{"compound": "SnGe5", "space_group": "Pmm2", "system": "neutral missing Ge atom (VGe) (site 7 of 7), 24-atom cell, Sn-rich growth conditions", "method": "DFT-PBEsol", "E_f [eV]": 2.02}
{"compound": "Cd3STe2", "space_group": "P1", "system": "Cl substituting for Te (site 2 of 4), 1 in 8", "method": "optB88-vdW", "remark": "doubtful: it includes the strain energy of another functional's geometry", "energy of substitution [eV]": -0.75}